compound  symmetry  case  theory  remark  result  observed
rhombohedral CaCu₃SiGe₃O₁₂  R3̄, #148  -  LDA  doubtful  m_e* 4.73 m_0  -
monoclinic Mg₅VO₆  C2/m, #12  S_O (site 2 of 2), 1 in 18  PBEsol  doubtful: two programs disagree under PBEsol  substitution energy E_sub 4.66 eV  -
monoclinic Ti₅Se₈  C2/m, #12  S_Se (site 3 of 3), 1 in 16  SevenNet-l3i5 (machine-learned potential)  -  substitution energy E_sub -0.37 eV  -
(100) tetragonal ScFeSi surface  I4/mmm, #139  3.8 Å film  HISS  -  work function φ 3.69 eV  -
SnPtSe4  C2/m  sheet, 2 layers  optB88-vdW  -  energy of cleavage 0.38 J/m²  -
(112̄0) rhombohedral ordered In₀.₆Al₀.₄P₀.₂Sb₀.₈ surface  R3m, #160  4.4 Å film  HSE12s  -  conduction band minimum below the vacuum level 3.55 eV  -
tetragonal ordered ZnSe₀.₂₅S₀.₂₅Te₀.₅  I4̄, #82  -  r²SCAN  -  formation energy -0.72 eV atom⁻¹  -
monoclinic WAs₂  C2/m, #12  vanadium incorporated on the W sublattice, 1 in 12  PBEsol  -  substitution energy E_sub -1.11 eV  -
(010) orthorhombic CdHg₂S₂Se surface  Cmc2₁, #36  3.6 Å film  SG4  -  ionization energy 5.36 eV  -
(010) monoclinic TlNi₃O₆ surface  C2/m, #12  12.7 Å film  PBEsol  -  work function φ 5.47 eV  -
(101) tetragonal Hf₂Ge surface  I4/mcm, #140  10.2 Å film  r²SCAN  -  work function φ 3.51 eV  -
rhombohedral ScCrAs₂  R3̄m, #166  -  PBEsol  -  formation energy -0.70 eV atom⁻¹  -
tetragonal WCo₂Ni  P4/mmm, #123  -  optB86b-vdW  doubtful: the average over energy may be far from the value at the Fermi level itself, and can even change the other way  density of electronic states g(E) within roughly 0.4 eV on either side of the Fermi level 0.857 states/eV per atom  -
(101̄0) rhombohedral Sc₄Rh₂NiGa surface  R3̄m, #166  6.5 Å film  HSE06  -  calculated E_gap 0.00 eV  -
tetragonal ScTi₂PtN  I4/mcm, #140  V_Ti⁰, 30-atom cell, from the pure elements  PET-OMAD-S (machine-learned potential)  -  energy of formation 3.35 eV  -
TlSbSe2  P1  neutral Sb-on-Se antisite (site 1 of 4), 32-atom cell  HSE06  -  calculated largest gap near E_F 0.490 eV; calculated HOMO-LUMO gap 0.000 eV  undoped TlSbSe2 (monoclinic, P21): band gap 0.82 eV (single crystal)
trigonal ordered Hf₀.₅Ti₀.₅S₁.₂₅Se₀.₇₅  P3m1, #156  vanadium incorporated on the Hf sublattice (site 1 of 2), 1 in 8  HSE06+D3(BJ)  doubtful: the moment doesn't fit the electron count, so bands are partly filled on this k-mesh  calculated largest gap near E_F 0.382 eV; calculated HOMO-LUMO gap 0.000 eV; total magnetization of the cell 2 μB; highest spin moment of any atom 1.832 μB  -
monoclinic InGa₆AsSb₆  Cm, #8  V_Sb⁰ (site 3 of 6), 42-atom cell, from the pure elements  PBEsol  doubtful  energy of formation 1.33 eV  -
monoclinic FeRu₂Ir₈  Cm, #8  -  PBEsol  not the ground state  magnetic moment per atom 0.19 μ_B/atom  -
monoclinic MgCd₂Zn₃Te₆  Cm, #8  V_Cd⁰ (site 1 of 2), 36-atom cell  LDA  -  highest spin moment of any atom 0.002 μB  -
tetragonal MnFe₂Al₃  P4/mmm, #123  -  PET-OMat-S (machine-learned potential)  -  volume 12.2 A^3/atom  -
orthorhombic WTiO₄  Pmc2₁, #26  -  PBEsol  -  lowest optical phonon frequency at Γ (imaginary shown as negative) 48.81 cm-1  -
CaB2NbO6  R-3  neutral Nb vacancy, 40-atom cell  r²SCAN  -  density of electronic states g(E) within roughly 0.4 eV on either side of the Fermi level 0.283 states/eV per atom  -
orthorhombic ordered SrMn₂Si₁.₅Ge₀.₅  Amm2, #38  -  PBEsol  -  bulk modulus B_0 81 GPa  -
Ca4PtAu  P4/mmm  (101) surface, 4.0 Å film  r²SCAN+D3(BJ)  -  density of electronic states g(E) within roughly 0.2 eV on either side of the Fermi level 0.672 states/eV per atom  -
(101) tetragonal Hf₅Te₄ surface  I4/m, #87  7.0 Å film  PBEsol  -  work function φ 3.81 eV  -
tetragonal W₂Ag₂CuAl₃  P4mm, #99  Ti_W (next to 4 Ag, 4 Al and 4 Cu), 1 in 8  r²SCAN  -  substitution energy E_sub -1.55 eV  -
(001) tetragonal HfAg surface  P4/nmm, #129  6.5 Å film  PET-OMat-S (machine-learned potential)  -  surface energy γ 2.44 J/m²  -
NiTa₂S₆  -  V_S⁰ (next to 1 Ni and 2 Ta) in a sheet, 27-atom cell  SOGGA  -  work function φ 5.50 eV  -
(010) monoclinic Cd₃SSeTe surface  Cc, #9  11.3 Å film  r²SCAN  -  conduction band minimum below the vacuum level 4.21 eV  -
tetragonal MgSc₄Al₅  P4/mmm, #123  -  PET-OMat-S (machine-learned potential)  -  C44 71.77 GPa; Poisson's ratio (Hill) 0.301; isotropic aggregate V_P 6.192 km s⁻¹; transverse wave speed c_T in a polycrystalline solid 3.303 km s⁻¹; Θ_D (elastic) 409.2 K  -
triclinic Al₇P₄As₃  P1, #1  V_P⁰ (site 2 of 2), 28-atom cell  HSE06  -  mean radial displacement of the defect's first coordination shell (positive outward) -0.199 Å; maximum host-atom displacement 0.364 Å  -